tetragonal AgMgLi2 [P4/mmm, No. 123], SL with (m, n) = (1, 1); DFT (PBEsol); calculated bandgap 0.00 eV
GaSe (gallium monoselenide), 2D slab, bilayer, 0° twist, Se atop Ga; PBE+D3(BJ); calculated bandgap 1.49 eV
ordered InSe0.5S0.5, 2D slab; HSE06@PBE; calculated bandgap 2.47 eV
monoclinic PdNiPt2Ge4 [Pm, No. 6], SL with (m, n) = (1, 1); DFT (PBE); calculated bandgap 0.00 eV
HfZrCN [P3m1], 1 + 1 superlattice; WC; calculated bandgap 0.00 eV
tetragonal Zn2CdMgO4 [P-4m2, No. 115], SL with (m, n) = (2, 2); DFT (LDA); calculated bandgap 0.53 eV
Ba2TaSnO6 [R-3m], 2 + 2 superlattice; DFT (PBE); calculated bandgap 0.00 eV
monoclinic GaAlV2Sc2As2 [P2_1, No. 4], SL with (m, n) = (2, 2); DFT (LDA); calculated bandgap 0.00 eV
tetragonal Ru2NbTi [P4/mmm, No. 123]; DFT (PBE); calculated bandgap 0.00 eV
ordered GaTe0.5Se0.5, 2D slab, bilayer, 0° twist, Te atop Ga; HSE06@PBE; calculated bandgap 1.62 eV
monoclinic Cd2ZnMgO4 [Pm, No. 6], SL with (m, n) = (2, 2); PBE0@PBE; calculated bandgap 2.65 eV
MoTe2 (molybdenum(IV) telluride), 2D slab, bilayer, 180° twist, Te above a hollow site; vdW-DF-cx; calculated bandgap 1.10 eV
InSbTe3, 2D slab, parallel-stacked bilayer with Te directly above non-interfacial Te; PBE+D3(BJ); calculated bandgap 0.00 eV
orthorhombic platinum monosilicide; DFT (PBEsol); calculated bandgap 0.00 eV; vs expt.: band gap = 0 eV (B31, a metal, no gap)
orthorhombic HgCdSSe [P222_1, No. 17], SL with (m, n) = (1, 1); DFT (PBE); calculated bandgap 0.00 eV
SbGaSe2S, 2D slab, bilayer, 0° twist, Se atop S; HSEsol; calculated bandgap 0.85 eV
CdCl2, sheet, two layers, turned 180°, Cl over Cl; hybrid DFT (HSE06); calculated bandgap 4.96 eV
GaS (gallium monosulfide), 2D slab, parallel bilayer, S-on-S stacking; LDA+SOC; calculated bandgap 2.11 eV
BaTaO3 [Pm-3m]; DFT (r2SCAN); calculated bandgap 0.00 eV
GeSb2STe3, 2D slab; rev-vdW-DF2; calculated bandgap 0.23 eV
orthorhombic AsSI (arsenic sulfoiodide) [Pnma, No. 62]; PBE+D3(BJ); calculated bandgap 1.26 eV
trigonal WMoS2Te2 [P3m1, No. 156], SL with (m, n) = (1, 1); DFT (PBEsol); calculated bandgap 0.37 eV
ordered In0.5Ga0.5Se, 2D slab, double layer, interlayer rotation 180°, Se at the Ga top site; r2SCAN+D3(BJ); calculated bandgap 1.40 eV
tetragonal La2SbF2Cl [P4mm, No. 99]; DFT (PBE); calculated bandgap 0.24 eV